We ran HSE06 on Cs₂TlNiF₆ (Fm3̄m) and found that its theoretical band-gap energy is 0.00 eV.